{"formula": "HfFe4Pt", "sg": "F-43m", "case": "spins parallel", "xc": "PBEsol+SOC", "N(E) within ~0.2 eV of E_F [states/eV per atom]": 0.851, "maximum spin magnetic moment on a single atom [μB]": 1.914, "magnitude of the largest atomic orbital magnetic moment [μB]": 0.090}
{"formula": "Sc2CoGaGe", "sg": "C2/m", "case": "-3% uniaxial strain along [100]", "xc": "MACE-MPA-0 (machine-learned potential)", "V/N [Å3/atom]": 17.0}
{"formula": "SiSe2 (silicon(IV) selenide)", "sg": "P6322, #182", "xc": "r²SCAN+rVV10", "electron effective mass m* [mₑ]": 0.23}
{"formula": "MoTi2HfC2N2", "sg": "P1, #1", "xc": "PBEsol", "V/N [Å3/atom]": 10.3}
{"formula": "SnNa2S2Te", "sg": "Imm2, #44", "xc": "r2SCAN", "V/N [Å3/atom]": 31.9}
{"formula": "Ni3Fe4Mn", "sg": "C2, #5", "xc": "MEAM (force field)", "V/N [Å3/atom]": 11.7}
{"formula": "Fe3Nb", "sg": "Pm-3m, #221", "case": "on the lattice of VFe3", "xc": "MS-B86bl", "net spin moment [μB per atom]": 0.66}
{"formula": "Zn6NiMn", "sg": "I4/mmm, #139", "case": "at 6 GPa", "xc": "PBEsol", "N(E) within ~0.4 eV of E_F [states/eV per atom]": 0.382, "maximum spin magnetic moment on a single atom [μB]": 2.338}
{"formula": "B2Al3As4Sb", "sg": "Imm2", "xc": "WC", "theoretical bandgap [eV]": 0.17}
{"formula": "CuIn5", "sg": "P4/mmm", "xc": "PBEsol", "V/N [Å3/atom]": 22.7}
{"formula": "Sn7Ge7Si2", "sg": "P3m1", "xc": "PET-MAD-S 1.6 (machine-learned potential)", "formation energy from the elements [eV atom⁻¹]": 0.06}
{"formula": "NpAsTe", "sg": "P4/nmm", "case": "+2% uniaxial strain along [001]", "xc": "r²SCAN+SOC", "N(E) within ~0.2 eV of E_F [states/eV per atom]": 0.941, "maximum spin magnetic moment on a single atom [μB]": 3.467, "magnitude of the largest atomic orbital magnetic moment [μB]": 2.073}
{"formula": "Li3SbO4", "sg": "P-43n", "xc": "MACE-MPA-0 (machine-learned potential)", "bulk modulus B_0 [GPa]": 50}
{"formula": "NbTiF6", "sg": "Fm-3m, #225", "xc": "r2SCAN", "remark": "doubtful: a missing or small moment may come from starting with too little spin, or none", "net spin moment [μB per atom]": 0.14}
{"formula": "MnFe", "sg": "Cmmm", "case": "+2.4% biaxial strain in the (010) plane", "xc": "MEAM (force field)", "V/N [Å3/atom]": 12.2}
{"formula": "C3Te2", "sg": "Cmce", "case": "at 2 GPa", "xc": "r²SCAN+D3(BJ)", "mass density [g/cm³]": 4.499, "mean nearest-neighbor separation [Å]": 1.533, "shortest center-to-vertex distance in the C coordination polyhedron [Å]": 1.276, "longest C bond length in the first coordination shell [Å]": 1.276, "relative change in volume ΔV/V_0 [%]": -16.89}
{"formula": "Ni6CoW", "sg": "Fmmm, #69", "xc": "HSE06", "net spin moment [μB per atom]": 0.60}
{"formula": "ZnCr3", "sg": "Cmmm, #65", "case": "on the lattice of Cr3Cu", "xc": "MS-PBEl", "N(E) within ~0.2 eV of E_F [states/eV per atom]": 0.549, "mean Fermi velocity ⟨v_F⟩ [10⁵ m/s]": 4.033}
{"formula": "alpha-nickel(II) molybdate", "case": "+1.6% biaxial strain in the (001) plane", "xc": "r²SCAN+rVV10", "net spin moment [μB per atom]": 0.33}
{"formula": "Mo3ZrS7Te", "sg": "P3m1, #156", "xc": "N12", "remark": "doubtful: it includes the strain energy of another functional's geometry", "formation energy from the elements [eV atom⁻¹]": -0.83}
{"formula": "Co5Fe3Mn2", "sg": "P4/mmm, #123", "xc": "PBEsol+SOC", "net spin moment [μB per atom]": 0.82}
{"formula": "WSBr4 (tungsten sulfide tetrabromide)", "sg": "P-1, #2", "case": "at 0.5 GPa", "measured": "WSBr4 (P21/c) at ambient pressure: density 5.06 g/cm³ (single crystal, X-ray density, X-ray diffraction)", "xc": "HSE06+D3", "cell parameter a [Å]": 6.458, "unit cell dimension b [Å]": 7.378, "c-axis lattice parameter [Å]": 8.440, "mass density [g/cm³]": 4.880, "mean nearest-neighbor separation [Å]": 2.319, "shortest center-to-vertex distance in the Br coordination polyhedron [Å]": 2.430}
{"formula": "RhPt2Cu4Ni", "sg": "I4/mmm", "case": "-1.5% biaxial strain in the (001) plane, other dimensions held", "xc": "MN15-L", "theoretical bandgap [eV]": 0.00}
{"formula": "LaHg2Al", "sg": "Fm-3m", "xc": "PBEsol", "remark": "without LO-TO splitting", "highest phonon wavenumber at q = 0 (without LO–TO splitting) [cm^-1]": 139}
{"formula": "Co2Nb", "sg": "P63/mmc, #194", "xc": "r²SCAN-L", "N(E) within ~0.4 eV of E_F [states/eV per atom]": 1.429, "spin polarization near the Fermi level [%]": -10.30, "maximum spin magnetic moment on a single atom [μB]": 1.072}
{"formula": "RhCo2Fe", "sg": "I4/mmm, #139", "xc": "v2-sregTM", "net spin moment [μB per atom]": 1.73}
{"formula": "SnBrI", "sg": "Pnma, #62", "case": "+1.5% biaxial strain in the (001) plane", "xc": "evGW0@PBEsol", "theoretical bandgap [eV]": 3.37}
{"formula": "ordered Sc0.5Ga0.5N", "sg": "R-3m, #166", "case": "on the lattice of InGaN2", "xc": "r2SCAN", "wavenumber of the lowest-lying optical phonon at the Brillouin zone centre (negative if imaginary) [cm^-1]": 118.6}
{"formula": "HfCSi2O8", "sg": "P3, #143", "xc": "PBEsol", "formation energy from the elements [eV atom⁻¹]": -2.31}
{"formula": "Co3Cr", "sg": "I4/mmm, #139", "xc": "PBEsol+DMFT", "maximum long-time d-shell magnetic moment in the paramagnetic phase [μB]": 0.476, "maximum equal-time d-shell moment [μB]": 2.066, "mass enhancement m*/m": 1.644}
{"formula": "HfZrO2Se2", "sg": "Pmm2", "case": "at 6 GPa", "xc": "HSE06@PBE", "theoretical bandgap [eV]": 1.78}
{"formula": "C10H8 (naphthalene)", "sg": "P21/c, #14", "case": "at 1.5 GPa", "xc": "r²SCAN+rVV10", "electron effective mass m* [mₑ]": 2.56}